Task: estimate the DFT-HSE06 result for PbCdYb [P-62m, #189].
Answer: theoretical band gap Eg 0.00 eV